Q: What does DFT (r2SCAN) give for orthorhombic Bi4AuPd5 (space group Immm) (under +1.5% shear between [010] and [001])?
A: The DOS near E_F (about ±0.2 eV) is 0.445 states/eV per atom, the total energy per atom referenced to zero strain is 0.219 meV per atom and the shearing stress is 0.218 GPa.

Q: What does r2SCAN+rVV10 give for CrAlF6 (space group P4/mmm) (P4/mmm order with 33% unlike pairs)?
A: The volume is 12.7 A^3/atom.

Q: What does r2SCAN+rVV10 give for trigonal SnNb3S5Se3 (space group P3m1) (under 2 GPa pressure)?
A: The relative volume change is -4.514 %.

Q: What does DFT (r2SCAN) give for cubic SnAg4Sr (space group F-43m)?
A: The modulus of rigidity (Hill average) is 30.15 GPa, the VRH-averaged elastic modulus E is 79.16 GPa, the elastic stiffness c11 is 101.9 GPa, the elastic stiffness c12 is 54.62 GPa and the elastic stiffness c44 is 35.50 GPa.

Task: estimate the DFT (r2SCAN) result for double perovskite La2MgGeO6.
Answer: volume 11.7 A^3/atom

Task: estimate the WC result for hexagonal PbCsSiO3F (space group P-6m2).
Answer: calculated band gap E_g 3.30 eV

Q: What does DFT-PBEsol give for rhombohedral ZrMnY2S6 (space group R3) (+1.6% (10-10) biaxial strain)?
A: The volume is 22.3 A^3/atom.

Task: estimate the rVV10 result for Cu2RhCo4Ni (space group P4/mmm) (on the lattice of Ir2RhCo4Ni).
Answer: magnetization M 1.06 μ_B/atom

Task: estimate the PET-OMat-S (machine-learned potential) result for monoclinic AlGaBSb3 (space group Cm) (P1 ordering, 57% unlike pairs).
Answer: formation energy 0.14 eV atom⁻¹

Q: What does DFT (r2SCAN) give for monoclinic Ta2Zr2C3 (space group C2/m)?
A: The DOS near E_F (about ±0.2 eV) is 0.281 states/eV per atom.

Q: What does DFT (r2SCAN) give for tetragonal Al4NiCoRu2 (space group P4mm)?
A: The mass density is 7.128 g cm⁻³, the mean nearest-neighbour distance is 2.513 angstrom, the lattice parameter along the a axis is 2.940 angstrom, the c-axis length is 11.53 angstrom and the average distance from the Co site to its 14 nearest neighbors is 2.670 angstrom.

Task: estimate the hybrid DFT (HSE06) result for orthorhombic GaIrLaSi (space group Cmcm).
Answer: wavenumber of the lowest-lying optical phonon at the Brillouin zone centre (negative if imaginary) 29.10 cm⁻¹

Task: estimate the rev-vdW-DF2 result for trigonal PtSn2S6 (space group P-3m1).
Answer: volume 21.4 A^3/atom

Task: estimate the DFT (r2SCAN) result for tetragonal NiTa7 (space group I4/mmm).
Answer: mass density 16.02 g cm⁻³, mean nearest-neighbour distance 2.794 angstrom, lattice parameter along the a axis 4.559 angstrom, c-axis length 13.22 angstrom and average distance from the Ta site to its 8 nearest neighbors 2.820 angstrom

Task: estimate the DFT (r2SCAN) result for orthorhombic GaIn4AsSb4 (space group Imm2) (+0.8% (001) biaxial strain).
Answer: lattice parameter along the a axis 4.560 angstrom, b 4.561 angstrom, c-axis length 31.56 angstrom, mass density 5.519 g cm⁻³, mean nearest-neighbour distance 2.749 angstrom and distance from arsenic to the closest atom in its first coordination shell 2.699 angstrom

Q: What does DFT (LDA) give for orthorhombic Al3CoRh2 (space group Cmmm)?
A: The DOS near E_F (about ±0.2 eV) is 0.372 states/eV per atom.

Task: estimate the DFT (r2SCAN) result for InAl2GaN3As (space group Pm).
Answer: volume 14.3 A^3/atom

Q: What does DFT (LDA) give for ZrPt5Ag2 (space group I4/mmm)?
A: The DOS near E_F (about ±0.2 eV) is 0.643 states/eV per atom.

Q: What does BEEF-vdW give for HfNbTaTiC4 (space group P-1)?
A: The DOS near E_F (about ±0.4 eV) is 0.298 states/eV per atom.

Task: estimate the DFT-PBEsol result for Hf2FeAl (space group P4/mmm).
Answer: elastic stiffness c13 121.3 GPa, elastic stiffness c33 143.7 GPa, elastic stiffness c44 46.07 GPa, largest single-site spin moment (m_max) 1.158 Bohr magnetons, magnetocrystalline anisotropy K per atom (K > 0 for an easy axis) -0.031 meV per atom and K_u -0.297 MJ/m³

Task: estimate the DFT (r2SCAN) result for Ni7Sn (space group P-6m2) (on the lattice of Ni7Ge) (remark: doubtful).
Answer: element-resolved orbital moment for the most magnetic element 0.036 Bohr magnetons

Task: estimate the PET-MAD-S 1.6 (machine-learned potential) result for trigonal AlGaPSb (space group P3m1).
Answer: elastic stiffness c44 29.34 GPa, Voigt-Reuss-Hill Poisson ratio ν_VRH 0.263, Vickers hardness predicted by an empirical model 5.090 GPa, polycrystalline longitudinal sound velocity 5.004 km/s, polycrystalline transverse sound velocity 2.840 km/s and Debye temperature derived from elastic moduli 322.4 K

Q: What does rVV10 give for orthorhombic C4H12Si (space group Pnma) (under 6 GPa pressure)?
A: The electron effective mass is 0.62 m₀.

Q: What does MS1 give for tetragonal Al2GeSe (space group I-42d)?
A: The electron effective mass is 0.35 m₀.

Task: estimate the rSCAN result for rhombohedral Ag6AsPS6 (space group R3).
Answer: volume 21.4 A^3/atom

Q: What does DFT-PBEsol give for orthorhombic Sc3Ca5 (space group Cmmm)?
A: The mass density is 2.161 g cm⁻³, the mean nearest-neighbour distance is 3.419 angstrom, the lattice parameter along the a axis is 8.287 angstrom, the b is 11.17 angstrom, the c-axis length is 5.563 angstrom and the average first-shell bond length around the Ca site is 3.646 angstrom.

Task: estimate the LAK result for Y3PtZn2 (space group P-3m1) (remark: doubtful: it includes the strain energy of another functional's geometry).
Answer: formation energy -0.71 eV atom⁻¹

Task: estimate the HSE03 result for Cs3FeO4 (space group I4/mmm).
Answer: calculated band gap E_g 0.86 eV

Q: What does optB86b-vdW give for tetragonal RuVTa6 (space group I4/mmm)?
A: The DOS near E_F (about ±0.2 eV) is 0.963 states/eV per atom.

Q: What does HSE12 give for hexagonal Co6UGe6 (space group P6/mmm) (remark: doubtful: the cells may be in different spin or electronic states, so their differences needn't come from the stated change)?
A: The magnetization M is 0.95 μ_B/atom.

Q: What does r2SCAN0 give for monoclinic C26H16Se2 (space group P2_1/c)?
A: The calculated smallest valence-to-conduction band gap at the same k-point is 3.628 eV.

Q: What does SOGGA11 give for cubic ZnRhBa2Se6 (space group Fm-3m) (remark: doubtful)?
A: The formation energy is -0.69 eV atom⁻¹.